Calculated properties

[r2SCAN+rVV10] Zr(NMe2)4 adsorbed on α-cristobalite SiO2(101) with 2.4 OSiMe3 and 2.4 OH per nm², intact molecule, surface coverage 0.61 nm^-2 (remark: one of several forms of this termination): surface deformation energy = 0.10 eV, adsorbate strain energy (distortion/interaction analysis) = 0.15 eV, interaction term of the adsorption energy, with adsorbate and surface in their deformed geometries = -1.09 eV, nonlocal dispersion contribution to the adsorption energy = -0.74 eV